{"compound": "cesium ruthenate", "space_group": "Pnma, #62", "method": "r2SCAN meta-GGA", "density [g/cc]": 4.51, "energy above the lowest-energy combination of other phases [meV per atom]": -60, "energy of cohesion [eV/atom]": 4.22}
{"compound": "SrCuS2O6", "space_group": "P21, #4", "method": "r2SCAN meta-GGA", "density [g/cc]": 3.81, "energy above the lowest-energy combination of other phases [meV per atom]": 45, "energy of cohesion [eV/atom]": 4.67}
{"compound": "SrHfSnS5", "space_group": "Cmc21, #36", "method": "r2SCAN meta-GGA", "density [g/cc]": 4.82, "energy above the lowest-energy combination of other phases [meV per atom]": 59, "energy of cohesion [eV/atom]": 4.71}
{"compound": "BiGaO3", "space_group": "Pm, #6", "method": "r2SCAN+rVV10", "density [g/cc]": 8.45, "energy of cohesion [eV/atom]": 4.53}
{"compound": "Y2Ni2O5", "space_group": "I4/mmm, #139", "method": "r2SCAN+U", "density [g/cc]": 5.50, "energy above the lowest-energy combination of other phases [meV per atom]": 278}
{"compound": "Ca3Fe2Si4O14", "space_group": "C2/c", "method": "r2SCAN+U", "density [g/cc]": 3.48, "energy above the lowest-energy combination of other phases [meV per atom]": 46}
{"compound": "Ca3Sc", "space_group": "P4/mmm, #123", "method": "r2SCAN meta-GGA", "density [g/cc]": 1.83, "energy above the lowest-energy combination of other phases [meV per atom]": 199, "energy of cohesion [eV/atom]": 2.37, "DOS(EF) [per eV per atom]": 0.79}
{"compound": "BaCr5Fe3", "space_group": "P-3m1, #164", "method": "r2SCAN meta-GGA", "density [g/cc]": 5.98, "energy of cohesion [eV/atom]": 3.54, "DOS(EF) [per eV per atom]": 0.278}
{"compound": "aluminum orthoborate", "space_group": "C2/c, #15", "method": "r2SCAN meta-GGA", "density [g/cc]": 3.55, "energy above the lowest-energy combination of other phases [meV per atom]": 54, "energy of cohesion [eV/atom]": 6.56}
{"compound": "V2C18SbTe3", "space_group": "P-3m1, #164", "method": "r2SCAN meta-GGA", "density [g/cc]": 3.92, "energy above the lowest-energy combination of other phases [meV per atom]": 67, "energy of cohesion [eV/atom]": 6.55, "DOS(EF) [per eV per atom]": 0.12}
{"compound": "Zr2MoO7", "space_group": "P4/mbm, #127", "method": "r2SCAN+rVV10", "density [g/cc]": 5.37, "energy above the lowest-energy combination of other phases [meV per atom]": 266, "energy of cohesion [eV/atom]": 6.65}
{"compound": "HfZr3Pd", "space_group": "I4mm, #107", "method": "r2SCAN meta-GGA", "density [g/cc]": 8.78, "energy above the lowest-energy combination of other phases [meV per atom]": 44, "energy of cohesion [eV/atom]": 5.77, "DOS(EF) [per eV per atom]": 0.94}
{"compound": "CrSi", "space_group": "I41md", "method": "r2SCAN meta-GGA", "density [g/cc]": 5.22, "energy of cohesion [eV/atom]": 4.01, "DOS(EF) [per eV per atom]": 0.105, "measured": "CrSi (cubic, P213): density 5.43 g/cm³ (theoretical density)"}
{"compound": "2H-tantalum diselenide", "space_group": "P63/mmc, #194", "system": "spin-paired calculation", "method": "r2SCAN+rVV10", "density [g/cc]": 8.50, "energy of cohesion [eV/atom]": 5.51, "DOS(EF) [per eV per atom]": 0.806, "measured": "TaSe2 (2H, P63/mmc): density 8.66 g/cm³"}
{"compound": "BaCoN", "space_group": "Pnma, #62", "method": "r2SCAN meta-GGA", "density [g/cc]": 5.73, "energy above the lowest-energy combination of other phases [meV per atom]": -68, "energy of cohesion [eV/atom]": 4.40, "DOS(EF) [per eV per atom]": 0.04}
{"compound": "La2FeRhTe6", "space_group": "P2/c, #13", "method": "r2SCAN+rVV10", "density [g/cc]": 7.05, "energy above the lowest-energy combination of other phases [meV per atom]": 180, "energy of cohesion [eV/atom]": 4.37, "DOS(EF) [per eV per atom]": 0.31}